Simulation summary

compound  space group  system  method  remark  result  observed
orthorhombic calcium dichloride  Pnnm  substitutional Bi on the Ca site (Bi_Ca), 1 out of 8  DFT-LDA  -  computed maximum gap around the Fermi energy 2.651 eV; computed ε(lowest unoccupied) − ε(highest occupied) 0.683 eV  undoped CaCl2 (Pnnm): band gap 10.5 eV (single crystal, XPS and quantum yield)
Ba2SH2  P-3m1  -  DFT (PBEsol)  -  computed maximum gap around the Fermi energy 1.922 eV; computed ε(lowest unoccupied) − ε(highest occupied) 1.922 eV  -
Sr2ScSbO6  I4/m  -  MS0  -  computed maximum gap around the Fermi energy 4.435 eV; computed ε(lowest unoccupied) − ε(highest occupied) 4.435 eV  -
LiSc2BiO6  R3  -  HSE06 hybrid DFT  -  computed maximum gap around the Fermi energy 3.731 eV; computed ε(lowest unoccupied) − ε(highest occupied) 3.731 eV  -
Mg2SiO4 (dimagnesium silicate)  P-3m1  substitutional B on the Si site (B_Si), 1 out of 6  r2SCAN meta-GGA  -  computed maximum gap around the Fermi energy 5.114 eV; computed ε(lowest unoccupied) − ε(highest occupied) 0.539 eV  undoped Mg2SiO4 (forsterite, Pnma): band gap 7.8 eV
ZrSiO4  I41/amd  Ag substituting for Si, 1 in 6  HSE06 hybrid DFT  -  computed maximum gap around the Fermi energy 3.138 eV; computed ε(lowest unoccupied) − ε(highest occupied) 1.904 eV; total spin magnetic moment of the cell 1 μB; maximum spin magnetic moment on a single atom 0.367 μB  undoped ZrSiO4 (body-centred tetragonal, I41/amd): band gap 6.5 eV (approximate)
CdAs2 (cadmium diarsenide)  I4122  substitutional Nb on the Cd site (Nb_Cd), 1 out of 8  HSE06 hybrid DFT  doubtful: the moment doesn't fit the electron count, so bands are partly filled on this k-mesh  computed maximum gap around the Fermi energy 0.344 eV; computed ε(lowest unoccupied) − ε(highest occupied) 0.000 eV; total spin magnetic moment of the cell 2 μB; maximum spin magnetic moment on a single atom 1.383 μB  undoped CdAs2 (tetragonal, I4122): band gap 1.0 eV
V2Si2O7  C2/m  -  DFT (PBEsol)  -  computed maximum gap around the Fermi energy 0.976 eV; computed ε(lowest unoccupied) − ε(highest occupied) 0.000 eV  -
GeCu2O4  C2/c  substitutional Zn on the Ge site (Zn_Ge), 1 out of 4  HSE06 hybrid DFT  doubtful  computed maximum gap around the Fermi energy 1.333 eV  -
SnGeSi2O8  P2  -  r2SCAN meta-GGA  -  computed maximum gap around the Fermi energy 3.788 eV; computed ε(lowest unoccupied) − ε(highest occupied) 3.788 eV  -
CdZn2SSe2  I-4m2  neutral H in an interstitial position (H_i), 30-atom simulation cell  r2SCAN meta-GGA  -  computed maximum gap around the Fermi energy 1.165 eV; computed ε(lowest unoccupied) − ε(highest occupied) 0.063 eV  -
BaGeP2  I-42d  -  RS-DDH  -  computed maximum gap around the Fermi energy 1.095 eV; computed ε(lowest unoccupied) − ε(highest occupied) 1.095 eV  -